Simulation summary

Within r²SCAN+rVV10, an unsupported (100) nanosheet comprising 6 cationic layers of m-ZrO2 (P21/c) (28 Å² surface cell, 2 HCl added to each of the top and bottom faces) (remark: not checked against measurements) is found to have a spacing between cation layers 1 and 2 (counted from the surface, mean of both faces) of 2.250 Å, a spacing between cation layers 2 and 3 (counted from the surface, mean of both faces) of 2.800 Å and a spacing between cation layers 3 and 4 (counted from the surface, mean of both faces) of 2.263 Å. Si–Cl bond cleavage in Si(OH)3-Cl by HF2⁻ in aqueous solution (microsolvated by 3 extra waters, 1 mol/L etchant, associative route) was studied in DLPNO-CCSD(T)/CBS//B3LYP-D4 plus ωB97M-V/SMD solvation (remark: this method missed its lab check; the change with temperature is unreliable), where its log10 of the Eyring rate per bond in s⁻¹ (80 °C, 1 mol/L of etchant) equals 6.8.